Computed values

Crystal; Case; Functional; Remark; Result
polar o-phase (Pca21) ZrO₂ (111) film with 8 layers of metal ions and vacuum on both sides; polarization along c, 1 F⁻ adsorbed on the positive surface and 1 O replaced by F on the negative surface per 46 Å² cell; r²SCAN+rVV10; "not checked against measurements; the k-mesh can miss a band edge"; "electron affinity from the bulk CBM at the positive polar surface 3.03 eV; electron affinity from the bulk CBM at the negative polar surface 2.73 eV"
substrate-free HfO₂ film 6 cation layers thick, cut parallel to the (001) plane of the tetragonal P42/nmc crystal; indices based on a 3.6 × 3.6 × 5.2 Å unit cell, +3% in-plane biaxial strain, no adsorbates, symmetry imposed; one-shot HSE06 on r²SCAN+rVV10 orbitals and geometries; "not checked against measurements; keeps its phase only while its symmetry is held; the k-mesh can miss a band edge"; mean electron affinity χ of the two faces, referenced to the bulk conduction band minimum 2.80 eV
substrate-free Hf₀.₅Zr₀.₅O₂ film 8 cation layers thick, cut parallel to the (112) plane of the tetragonal P42/nmc crystal; indices based on a 3.6 × 3.6 × 5.2 Å unit cell, alternating Hf/Zr layers, 3 NH substituted for O per 37 Å² on each side; one-shot HSE06 on r²SCAN+rVV10 orbitals and geometries; "not checked against measurements; sensitive to the arrangement of H; the k-mesh can miss a band edge"; mean electron affinity χ of the two faces, referenced to the bulk conduction band minimum 0.24 eV